Calculated properties

Compound & Space group & System & lab value & Theory & Remark & Magnetization M [μ_B/atom] \\
\hline
TiCrSe2 & P-3m1 & (11-20) surface, 3.6 Å film & - & LDA & - & 0.9 \\
FeCo & Cmmm & - & FeCo (Pm-3m): saturation moment per atom = 2.5 μB (0 K) & PBE & - & 2.2 \\
VZr₂NbO₈ & I4̄ & - & - & AM05 & - & 0.2 \\
Mn2Nb2O7 & C2/m & - & - & PBEsol & not the ground state & 0.9 \\
VSnSe3S & - & sheet & - & PBEsol & - & 0.1 \\
MnCoAs & P4/nmm & (100) surface, 3.6 Å film & - & PBEsol & - & 1.5 \\
L10 MnGa(110) surface & - & 15.3 Å film & - & revPBE & - & 1.4 \\
Ni & Fm-3m & (111) surface, 16.0 Å film & - & PBE & - & 0.7 \\
MnHgSeTe(112̄0) surface & P3m1 & 8.8 Å film & - & LDA & not the ground state & 1.2 \\
Fe₂Ni(0001) surface & P3̄m1 & 4.9 Å film & - & PBE & - & 2.1 \\
brucite-type H₂NiO₂ & - & sheet, 1 layer & - & HSE06 & - & 0.4 \\
TiAg3 & Pm-3m & (111) surface, 7.1 Å film & - & LDA (VWN) & - & 0.4 \\